Computed values

Compound, Space group, Case, Theory, Remark, Result
tetragonal B2 Cr5 Ge1, I4/mcm, -, HSEsol, -, N(E) within ~0.4 eV of EF 0.634 states/eV per atom
Ta2O5, Cmmm, "Ru substituting for Ta, 1 in 8", r²SCANh, "doubtful: differences from other cells or methods may come from unequal k-meshes, smearings or other settings", maximum spin magnetic moment on a single atom 1.687 μ_B
trigonal Br6 Hg1 In1 Tl1, P312, -, r2SCAN meta-GGA, -, E_f -0.96 eV atom⁻¹
trigonal Co3 Fe1 Ni2, P3m1, -, DFT (PBEsol), -, net magnetic moment μ 1.41 Bohr magnetons per atom
triclinic F7 Pb1 Sb1, P-1, "substitutional tin on the lead site, 1 in 4", DFT-LDA, doubtful: it includes the strain energy of another functional's geometry, substitutional energy 0.38 eV
tetragonal Fe1 Pt2(110) surface, I4/mmm, 9.6 Å film, HSE06 hybrid DFT, -, WF 4.98 eV
Al1 Ir4, -, "(100)-oriented film, about 9 Å thick ({310} on the underlying cubic axes), with Co for the outermost Ir", vdW-DF, -, WF 4.31 eV
Ni3Sn2Sb, Cmcm, "(100) surface, 11.8 Å film", r2SCAN meta-GGA, -, WF 4.60 eV